Simulation summary

compound	space group	system	theory	remark	result	measured
monoclinic zirconium oxide	P21/c	silicon–aluminum complex (SiZr–AlZr)	hybrid DFT (HSE06)	shallow levels aren't counted	lowest stable charge state q_min -1 e	-
LiH2C5O4	P-1	neutral O vacancy, site 2i at 0.3 0.58 0.34, O-rich	DFT (r2SCAN)	-	energy of formation 3.0 eV	-
Ag2CdSnS4	I-42m	cadmium vacancy (VCd), in the growth that favours it most	r2SCAN+rVV10 with HSE06 band edges	further charges may be stable	midgap formation energy 1.64 eV	-
UCo4B	P6/mmm	(0001) face, outermost layer UCo2, subsurface 3 Co	DFT (r2SCAN)	-	E_vac − EF 4.1 eV	-
Mg3Ta2Al18	Fd-3m	(100) surface, ending in 2 Al over 4 Al (out of MgAl4) and 2 Al	DFT (r2SCAN)	-	E_vac − EF 4.3 eV	-
MnV2O4	I41/a	(1 1 0) face, outermost layer half a plane of Mn, subsurface 2 O, from the bulk band edges	hybrid DFT (HSE06)	-	ionization potential 4.9 eV	-
γ′-Fe3PdN	-	(1 0 0) face, outermost layer Fe2N, subsurface FePd	DFT (r2SCAN)	-	E_vac − EF 4.2 eV	-
Aurivillius-phase barium bismuth tantalate	I4/mmm	(0 0 1) face, outermost layer 2 O, subsurface Ta, from the bulk band edges	DFT (r2SCAN)	-	electron affinity χ 4.0 eV	-
LiB13C2	Imma	(0 1 1) face, outermost layer Li, subsurface 2 B	DFT (r2SCAN)	-	mean tensile surface stress (τ11 + τ22)/2 -0.6 N/m	-
cubic indium sesquioxide	-	hydrogen–carbon complex (H_i–C_O)	DFT (r2SCAN)	the host may rearrange around C_O–H_i(+5); C_O–H_i(+5) may not be converged; the host may rearrange around C_O–H_i(+3)	ε(5+/3+) − Ev 0.90 eV	-
zinc-blende aluminium arsenide	F-43m	nitrogen substituting for arsenic (NAs), in the growth that favours it most	r2SCAN with HSE06 band edges	-	ΔEf(q = 0) with the Fermi energy at the VBM 2.15 eV; ΔEf(q = -1) with the Fermi energy at the VBM 4.43 eV; ΔEf(q = -2) with the Fermi energy at the VBM 7.25 eV	-
stannite-type CCdTS	-	-	DFT (r2SCAN)	-	energy above hull (E_hull) 6 meV atom⁻¹; cohesion energy 3.52 eV/atom; mass density 4.76 g/cm^3; formation energy with SOC -0.525 eV/atom	density 4.778 g/cm³ (stannite, 300 K, X-ray)
BaAgP3O9	P212121	(011) surface, ending in BaO over O, from the bulk band edges	hybrid DFT (HSE06)	-	ionization potential 6.5 eV	-
Cu2ZnGe0.125Sn0.875S4	I-42m	disordered solid solution	DFT (r2SCAN)	-	formation energy -0.6 eV/atom	-
Ba2CrN3	P-1	neutral nitrogen vacancy (VN), site 2i at 0.4 0.85 0.89, N-rich	DFT (r2SCAN)	-	energy of formation with atoms fixed at their unrelaxed positions 3.18 eV; net magnetic moment change Δμ 1 Bohr magnetons	-
Li4P2S6	P-3m1	interstitial H	hybrid DFT (HSE06)	further charges may be stable	ε(+/-) − Ev 1.77 eV; Ec − ε(+/-) 1.96 eV	-
Pd7Se4	P21212	(010) surface, ending in Pd over PdSe2 and, on the other side, ending in Pd over PdSe	DFT (r2SCAN)	-	mean E_surf 0.93 J/m2; azimuthally averaged mean surface stress (tensile > 0) 1.3 N/m	-
La3CuSnSe7	P63	(10-10) surface, ending in half a plane of Cu over Se	r2SCAN+rVV10	-	specific surface energy 0.8 J/m2	-
LaAgO2	P63/mmc	(10-10) surface, ending in AgO2 over 2 La	DFT (r2SCAN)	-	specific surface energy 0.6 J/m2	-
In2SiS3	P-1	(0 1 -1) face, outermost layer In, subsurface InS, from the bulk band edges	r2SCAN+rVV10	-	ionization potential 4.8 eV	-
Ru7IrO16	Immm	(0 0 1) face, outermost layer RuIrO4, subsurface Ru2O4	DFT (r2SCAN)	-	E_vac − EF 4.6 eV	-
KTbS2	R-3m	phosphorus substituting for sulfur (PS)	r2SCAN+rVV10 with HSE06 band edges	further charges may be stable	unpaired-spin count for q = +3 0.00; unpaired-spin count for q = +2 1; unpaired-spin count for q = 0 1; unpaired-spin count for q = -1 0.00	-
rubidium nickel tribromide	P63/mmc	(21-30) face, outermost layer half a plane of Br, subsurface Br (out of RbBr), Rb (out of RbBr), half a plane of Br, 2 Ni, 2 Br, RbBr, RbBr, 2 Br and 2 Ni	r2SCAN+U+rVV10	-	outward relaxation of surface Br atoms relative to the slab center -0.06 Å	-
W3MoSe8	P-6m2	(0001) surface, ending in Se over W, Se, Se, W, Se, Se and Mo, from the bulk band edges	hybrid DFT (HSE06)	-	electron affinity χ 3.8 eV	-